DFT results

trigonal ordered Ga0.5Al0.5Sb (space group P3m1, No. 156) by DFT-PBE (remark: without LO-TO splitting) => highest phonon wavenumber at q = 0 (without LO–TO splitting) 305 cm-1
HfZrN2 (space group P4/mmm), at 9 GPa by DFT-PBEsol (remark: without LO-TO splitting) => highest phonon wavenumber at q = 0 (without LO–TO splitting) 556 cm-1
orthorhombic Sr2RhO2S2 (space group Imm2, No. 44), +3% equibiaxial strain in (001), other strain components zero by DFT-PBE => total magnetic moment per atom 0.12 μ_B/atom
alpha-Ti3AlC2, +3% [11-20] uniaxial strain by DFT-PBE => volume per atom 13.0 A^3/atom
orthorhombic Hf2VNbSi4 (space group Pmmm, No. 47) by DFT (r2SCAN) => DOS within ~0.2 eV of EF 0.483 states/eV per atom
cubic Ga4N (space group P-43m, No. 215) by rev-vdW-DF2 => theoretical band gap 0.00 eV
rhombohedral ordered Cd0.5Zn0.5Se (space group R3m, No. 160) by DFT (LDA) (remark: doubtful: it includes the strain energy of another functional's geometry) => relative energy vs. the P-4m2 polymorph 12.07 meV atom⁻¹
orthorhombic Si2GeO6 (space group C222, No. 21), -2% [100] uniaxial strain by PET-OMat-S (machine-learned potential) => strain-induced change in total energy 2.181 meV atom⁻¹, σ (uniaxial, tension positive) -2.294 GPa
hexagonal ZnSe by DFT (LDA) => min. optical phonon freq. at Γ (imag. as negative) 55.11 cm-1, average ε∞ 7.311; vs experimental value: ZnSe (F-43m): electronic permittivity 5.7
orthorhombic RhPtO4 (space group Cmmm, No. 65) by MACE-MPA-0 (machine-learned potential) => volume per atom 11.1 A^3/atom
orthorhombic ordered Sn0.5Si0.5O2 (space group Cmmm, No. 65), 6 GPa by GLLB-SC => hole effective mass mh* harmonically averaged over directions 1.708 mₑ
CrOF, 2D sheet by DFT-PBEsol => electron affinity (EA) 5.16 eV
HfMoCo4 (space group F-43m) by SevenNet-l3i5 (machine-learned potential) => volume per atom 12.8 A^3/atom
monoclinic ordered AlAs0.5Sb0.5 (space group Cm, No. 8) by DFT (r2SCAN) (remark: doubtful: it includes the strain energy of another functional's geometry) => total energy minus that of the Cm configuration in which 61% of pairs are unlike 14.27 meV atom⁻¹
tetragonal Mg2PtZn (space group P4/mmm, No. 123) by DFT-PBEsol => volume per atom 16.2 A^3/atom
monoclinic ordered Ge0.5Si2.5N4 (space group Pm, No. 6), +1.5% [010] uniaxial strain by PET-OMAD-S (machine-learned potential) => strain-induced change in total energy 3.093 meV atom⁻¹, σ (uniaxial, tension positive) 6.196 GPa